Computed values

Formula  System  Functional  Shortest adsorbate–surface N–Zr distance [angstrom]  Largest Δr(C–N) upon adsorption [angstrom]  Largest Δr(C–H) upon adsorption [angstrom]  Largest Δr(N–H) upon adsorption [angstrom]
HNMe2 adsorbed on bare monoclinic ZrO2(-111)  coverage 0.75 per nm², intact  r2SCAN+rVV10  2.40  0.020  -0.013  0.012